Formula, Space group, Case, Functional, Formation energy [eV]
MoWGe2Si2, P4mm, "neutral Mo-site vacancy, 24-atom supercell, referenced to the pure elements", r²SCAN, 3.4